Calculated properties

Formula  System  Functional  Remark  log10 of the site-normalised net rate (s⁻¹) at 150 °C, parallel reactions not considered  log10 of the site-normalised net rate (s⁻¹) at 250 °C, parallel reactions not considered  log10 of the site-normalised net rate (s⁻¹) at 350 °C, parallel reactions not considered  log10 of the site-normalised net rate (s⁻¹) at 450 °C, parallel reactions not considered
HfO₂(1̄11) (monoclinic, hydroxylated, terminal OH 2.3/nm², bridging OH 2.3/nm²)  reaction O-H* + Ru(dmbd)(CO)3 → O-Ru(CO)3(dmbd·H)* (Ru(dmbd)(CO)3 = tricarbonyl(2,3-dimethylbutadiene)ruthenium), supercell area 1.31 nm², p_gas = 10 Pa  transition-state theory on r2SCAN+rVV10  this method missed its lab check on sticking probabilities; a lower path may exist; the product can fall back, so it assumes a further step that takes 1 s; with estimated vibrations  -12.4  -11.9  -12.6  -13.1